Within transition-state theory on ωB97M(2)//PBE0-D3(BJ), the gas-phase reaction Sr(NEt2)2 → SrH(NEt2) + EtN=CHMe (remark: not checked against measurements; the saddle lies below the separated products) is found to have a log10 of the high-pressure rate constant in s⁻¹ (200 °C) of 2.6, a log10 of the high-pressure rate constant in s⁻¹ (300 °C) of 4.7 and a log10 of the high-pressure rate constant in s⁻¹ (400 °C) of 6.0. Within DFT-r2SCAN, the (11-21)[1-100] symmetric tilt grain boundary in AlB2-type TiB2 (remark: not checked against measurements) is found to have a work of separation of 5.33 J/m². Within transition-state theory on HSE06-D3(BJ)//r2SCAN+rVV10, WCl5 adsorbed on a full inhibitor layer of (dimethylamino)trimethylsilane (bound by SiMe3(NMe2) + H* → SiC3H9* + C2H7N; 2.7 per nm²), less one molecule per cell, on a-Al₂O₃ slab with 7.2 surface OH per nm² (1.11 nm² cell, gas at 10 Pa) (remark: not checked against measurements; one patch of a glass that a learned potential made; the slab has a lower form; with estimated vibrations) is found to have a log10 of the equilibrium fractional coverage by the intact molecule, ignoring reactions (400 °C) of -2.1. The reaction Si-O + HBr → Si-Br + H-O of one molecule with one Si-O bond in organosilicate glass (SiCOH) with one methyl group to each Si (modelled as Si22C22O33H66) (at one 1.64 Å bond picked for a low transition state, with the attacked Si bonded to O at 1.61, O at 1.64, O at 1.64 and C at 1.84 Å, and the leaving O to 2 Si at an angle of 127° to the bond) was studied in transition-state theory on r2SCAN+rVV10 (remark: not checked against measurements; the glass is a bond-switching model; may be several orders of magnitude too high; rough, as the saddle's unstable mode wasn't resolved; no tunnelling or back reaction), where its log10 of the rate constant in s⁻¹ (once the molecule is beside the bond, 25 °C) equals -12.7 and its log10 of the rate per bond in s⁻¹ (in equilibrium with the gas at 1 bar, 25 °C) equals -12.8. the reaction Al(CH3)2* → Al(CH3)* + CH3* on Rh(111) was studied in harmonic transition-state theory on RPBE//rev-vdW-DF2 (remark: no saddle was found on the path), where its log10 of the forward rate constant in s⁻¹ (200 °C) equals 12.7, its log10 of the forward rate constant in s⁻¹ (300 °C) equals 12.8, its log10 of the forward rate constant in s⁻¹ (400 °C) equals 12.9 and its log10 of the backward rate constant in s⁻¹ (300 °C, per site at unit coverages) equals 12.0. Within r2SCAN+rVV10, Ce:ZrO₂ in the antipolar Pbca phase, 6.25 cation% Ce (clamped to the polar phase's (001) plane at 0% biaxial strain, in its own lowest orientation, one quasi-random Zr30Ce2O64 cell) (remark: not checked against measurements) is found to have a shortest edge of the pseudocubic cell of 5.064 Å, a middle edge of the pseudocubic cell of 5.088 Å and a longest edge of the pseudocubic cell of 5.289 Å. Within LC-ωPBE-D3(BJ)/SMD//B3LYP-D4, the Si-Si bond-breaking attack of H₂F₃⁻(aq) on the SiH₂(SiH₃)-SiH₃ cluster model of silicon (3 further explicit waters, etchant at 1 mol/L, associative path) (remark: this method missed its lab check) is found to have a Gibbs energy of the reactant complex relative to the separated reactants (25 °C) of 29.6 kJ/mol, a Gibbs energy of the first transition state relative to the separated reactants (Si-F forms and 2 H transfers, 25 °C) of 77.3 kJ/mol, a Gibbs energy of the intermediate relative to the separated reactants (adduct, 25 °C) of 74.5 kJ/mol, a Gibbs energy of the second transition state relative to the separated reactants (Si-Si breaks and 2 H transfers, 25 °C) of 115.8 kJ/mol and a Gibbs energy of the product complex relative to the separated reactants (25 °C) of -41.6 kJ/mol. H atom loss from gas-phase Hf(O)H₂⁻ to give Hf(O)H⁻ was studied in ωB97M-V//ωB97X-D3(BJ) (remark: not checked against measurements), where its dissociation energy at 0 K equals 2.94 eV. Within RPBE//rev-vdW-DF2, (CH₃)₃CNH₂* dissociation to (CH₃)₃CNH* + H* at the (110) surface of molybdenum (remark: not checked against measurements) is found to have a reaction energy (each species adsorbed separately) of -0.57 eV. Within DD-PBE0, interstitial O in a-InGaZnO₄ at a reduced density of 5.53 g/cm³ (at a site where it rests at charge 0 as a peroxide ion, with O bonded to Zn at 2.09 Å, In at 2.12 Å, and O bonded to Zn at 2.14 Å, In at 2.15 Å) (remark: a learned potential made the glass; not checked against measurements, and a related check on crystals missed; one site in one model) is found to have a transition level below conduction band (0/-2) of 1.90 eV and a transition level above valence band (0/-2) of 1.74 eV. Interstitial C in wurtzite AlN (P63mc) (charge +3, spin 1/2, about C3v symmetry, nucleus: N with 4 Al at 1.85 to 1.92 Å, 4.54 Å from the atom with the most spin, mean of 3 alike) was studied in DFT-HSE06 (remark: this charge is never the stable one; a lower, rearranged state exists), where its principal ¹⁴N hyperfine value (smallest in size) equals 1.76 MHz, its principal ¹⁴N hyperfine value (middle in size) equals 1.77 MHz, its principal ¹⁴N hyperfine value (largest in size) equals 3.05 MHz and its core-polarization part of the isotropic ¹⁴N hyperfine coupling equals -0.35 MHz. Within transition-state theory with Eckart tunneling on ωB97M-V//ωB97X-D3(BJ), the reaction of Rh(CH₂CHCH₂)(CO)₂ with Si₂H₆ to form Rh(SiH₃)(CO)₂ and SiH₃CH₂CHCH₂ in the gas phase (remark: not checked against measurements) is found to have a log10 of the reaction probability per collision (100 °C, high-pressure limit) of -9.9, a log10 of the reaction probability per collision (200 °C, high-pressure limit) of -9.0, a log10 of the reaction probability per collision (300 °C, high-pressure limit) of -8.4 and a log10 of the reaction probability per collision (400 °C, high-pressure limit) of -8.0. the saddle point for S migration into the Ni/Si-terminated (111) surface of NiSi (axes b < a < c, 1.3 S atoms/nm², between its most stable site on the surface and that up to 2.15 Å deep) was studied in rev-vdW-DF2 (remark: the saddle leads to a state with a displaced host atom), where its height of S above the clean surface's top atoms equals -2.29 Å, its distance from S to the nearest Si equals 2.10 Å, its distance from S to the nearest Ni equals 2.10 Å and its Bader charge of S equals -1.00 e. Within DFT-HSE06, the (Va_Zr–Va_O) defect complex in monoclinic zirconia (P2₁/c) (in its lowest form at each charge) (remark: its two charges lie on unlike sites or axes; not checked against measurements) is found to have a transition level above valence band (-2/-3) of 4.98 eV, a pressure coefficient of the transition level's height above the valence band (-2/-3) of 13 meV/GPa and a pressure coefficient of the transition level's depth below the conduction band (-2/-3) of -17 meV/GPa. The adsorbed product of the step O-ZnEt* + O3 → O-Zn(OOOEt)* (earlier: ZnEt2 binds at O-H and loses Et as C2H6) on hydroxylated wurtzite ZnO(0001), with 5.6 bridging OH per nm² (coverage 0.92 per nm²) was studied in r2SCAN on r2SCAN+rVV10 geometries (remark: the slab has an unscreened polarization field; the product may have lower forms), where its shift of the vacuum level by the adsorbate (relative to the adsorbate-free surface) equals 1.55 eV. Within transition-state theory on r2SCAN+rVV10, one He atom in hydrogenated amorphous carbon (a-C:H) with 36% H (modelled as C96H54) (at one cell's bottleneck, in a ring of 21 C atoms, centred 1.48 Å from the nearest atom of the undisturbed glass, closest contact He to H 1.77 Å) (remark: not checked against measurements; the glass is a bond-switching model; uncertain by an order of magnitude or more; a real film may be far more permeable) is found to have a log10 of the permeability in mol/(m s Pa) (that cell's, dilute gas, 25 °C) of -21.6, a log10 of the permeability in mol/(m s Pa) (that cell's, dilute gas, 200 °C) of -18.4 and a log10 of the permeability in mol/(m s Pa) (that cell's, dilute gas, 400 °C) of -16.8. the sixth transition state in the aqueous cleavage of the Si-N bond of Si(NH2)2F-NHSiH3 (a cluster model of silicon nitride) by NH3 (3 further explicit waters, etchant at 1 mol/L, associative path; at this point: Si-N breaks) was studied in B3LYP-D4/C-PCM, where its Si-N distance (bond to the leaving group) equals 2.487 Å and its magnitude of the imaginary frequency equals 83 cm-1. gaseous NH2F (name: fluoroamine) was studied in B2GP-PLYP-D3(BJ)//ωB97X-D3(BJ) (remark: not checked against measurements), where its adiabatic ionization energy equals 10.33 eV, its adiabatic electron affinity (the anion is in loosely held pieces) equals 1.37 eV and its anion vertical detachment energy (the anion is in loosely held pieces) equals 4.19 eV. Within ωB97M-V//ωB97X-D3(BJ), gaseous Co(CO)3 (name: tricarbonylcobalt) is found to have a Co 3d share of the extra electron's orbital in the relaxed anion of 84 %, a Co 4s share of the extra electron's orbital in the relaxed anion of 8 % and a root-mean-square radius of the extra electron's orbital in the relaxed anion of 1.1 Å. Within r2SCAN ΔSCF on HSE06 geometries, an O atom (bonded to 2 Hf at 2.13 to 2.20 Å and 2 Zr at 2.13 to 2.27 Å; 5.3 Å into the orthorhombic Hf0.5Zr0.5O2 from the interface) in a stack of amorphous SiO₂ with an orthorhombic Hf₀.₅Zr₀.₅O₂(100) overlayer (remark: atoms' shifts narrowly missed their lab check; one small model of the interface; the alloy is an ordered stand-in) is found to have a core-level O 1s binding-energy shift (relative to the mean line inside the orthorhombic Hf0.5Zr0.5O2) of 0.27 eV. a Si vacancy with added 4 H near the interface of nitrided SiO2 on 4H-SiC(11-20) (2.2 Å into the 4H-SiC from interface 1) was studied in DFT-HSE06 (remark: one site in one model; this method missed its lab check), where its isotropic C-13 hyperfine coupling of the atom with the most spin (charge state +1) equals 83.3 MHz. Within PW6B95-D3(BJ)//ωB97X-D3(BJ), the gas-phase oxidative addition W(CO)5 + SiH2Cl2 → W(SiH2Cl)Cl(CO)5 (remark: the same calculation in ωB97M-V missed its lab check on transition metals' reaction enthalpies) is found to have a reaction enthalpy at 298 K of -32.6 kJ/mol. a vacuum-separated Hf₀.₅Zr₀.₅O₂ (101) slab containing 5 cation planes and constructed from the tetragonal structure (space group P42/nmc) (indexed on a 3.6 × 3.6 × 5.2 Å cell, Hf and Zr in alternate planes, with 3 HCl taken up on each face per 45 Å² cell) was studied in one-shot HSE06 on r2SCAN+rVV10 orbitals and geometries (remark: this method missed its lab check; it may have no barrier to the lower form; sensitive to the arrangement of H; only metastable; the k-mesh can miss a band edge), where its ionisation energy (from the bulk band edge, face with the higher vacuum level) equals 9.62 eV and its ionisation energy (from the bulk band edge, face with the lower vacuum level) equals 9.25 eV. Within r2SCAN with semicore states, an O atom (bonded to 2 In and 2 Ga at 1.99 to 2.21 Å) in amorphous In-Ga-Zn oxide (In:Ga:Zn = 2:1:1) (defect-free, quenched sample 4) (remark: such values missed their lab check; a learned potential made the glass) is found to have a quadrupole coupling C_Q of ¹⁷O of -1.38 MHz. Within PBE0-D4//rev-vdW-DF2, solid HgBr2 (molecular crystal, space group Cmc21, 2 formula units per primitive cell) (remark: the same calculation in rev-vdW-DF2 missed its lab check on differences between like compounds; melting and decomposition are ignored) is found to have a log10 of the vapor pressure in Pa (25 °C) of -1.8, a log10 of the vapor pressure in Pa (75 °C) of 0.3, a log10 of the vapor pressure in Pa (125 °C) of 1.9, a log10 of the vapor pressure in Pa (175 °C) of 3.1 and a sublimation temperature at a vapor pressure of 1 Torr of 407 K. The recoil ejection of NH2 from the surface of rearranged form of amorphous Si3N4 with NH2 and NH (kick along the outward normal to the group NH2 as a whole, which has 1 N-Si bond to the surface and whose N lies 0.75 Å below the highest atom, 1.16 nm² cell at 0 K, one trajectory after a recoil of 6.206 eV) was studied in r2SCAN molecular dynamics (remark: a learned potential made the glass), where its force pulling the NH2 back (at 6.34 fs) equals 4.53 eV/Å, its force pulling the NH2 back (at 15.1 fs) equals 3.45 eV/Å, its force pulling the NH2 back (at 25.6 fs) equals 1.54 eV/Å, its force pulling the NH2 back (at 42.1 fs) equals 0.53 eV/Å and its force pulling the NH2 back (at 61.12 fs) equals 0.22 eV/Å. the Σ3 (111)[11̄0] symmetric tilt CSL boundary in CsCl-type NiAl with Ni substituted by Ru (most stable site, one solute atom per 0.57 nm²) was studied in DFT-r2SCAN, where its shortest Ru-Al distance from the solute equals 2.52 Å, its shortest Ru-Ni distance from the solute equals 2.78 Å, its Bader charge of the Ru solute equals -2.92 e and its Voronoi volume of the Ru solute equals 12.2 Å³. Within rev-vdW-DF2, EtSH adsorbed on W(110), with half a layer of O in threefold hollows (2×1) (coverage 0.88 per nm², reacted: split into C2H5S (on W) and H (on W), 1 S-H bond opened) (remark: not checked against measurements; other products may be lower) is found to have a reactive adsorption energy from the gas (negative if exothermic) of -2.34 eV. CH₄* → CH₃* + H* on Ir(111) already carrying 5.8 × 10¹⁴ I adatoms/cm² (1.03 nm² cell) was studied in RPBE//rev-vdW-DF2, where its reverse activation barrier from the separately adsorbed products equals 0.76 eV, its energy of the transition state relative to the gas-phase reactant equals 1.44 eV and its energy of the transition state less that on the clean surface, both relative to the gas equals 0.44 eV. Within HSE06-D3//r2SCAN+rVV10, AlMe2Cl adsorbed on hydroxylated bixbyite Y2O3(111), with 3.1 bridging OH per nm² (coverage 0.52 per nm², intact) (remark: not checked against measurements) is found to have an adsorption energy (against half a free [AlMe2Cl]2 molecule) of -2.84 eV. the LaF₂ + F⁺ + 2e⁻ channel in the electron ionization of gas-phase LaF₃ was studied in B2GP-PLYP-D3(BJ)//ωB97X-D3(BJ) (remark: not checked against measurements), where its thermochemical threshold energy at 0 K equals 23.98 eV. the gas-phase ion-pair formation e⁻ + dmp → (CH3)2NCH2CH2CH⁺ (rearranged) + H⁻ + e⁻ (parent molecule: 3-dimethylaminopropyl radical) was studied in PBE0-D3(BJ)//ωB97X-D3(BJ) (remark: not checked against measurements), where its thermochemical threshold energy at 0 K equals 8.40 eV.